Simulation summary

[r2SCAN on HSE06 geometries] monoclinic HfO2 (space group P2_1/c), fluorine atom occupying an oxygen lattice site paired with a niobium atom occupying a hafnium lattice site, charge 0, spin 1, on the O site with 3 Hf at a mean 2.08 Å, about C1 symmetry, nucleus: F with 2 Hf at 2.12 to 2.23 Å and 1 Nb at 2.22 Å, part of the defect, 2.22 Å from the atom with the most spin: atomic spin population (Voronoi partitioning) = 0.058 electrons